Calculated properties

## Cs₂CuAuCl₂Br₄ (I4/mmm, no. 139)
HSE06 results
a: 7.756 Å
lattice parameter c: 11.24 Å
D_calc: 4.503 g cm⁻³
mean NN distance: 2.658 Å
shortest interatomic distance: 2.140 Å

## barium iridium zinc nitride (Ba₂IrZnN) (P4/mmm, no. 123)
r2SCAN results
a: 5.800 Å
lattice parameter c: 3.781 Å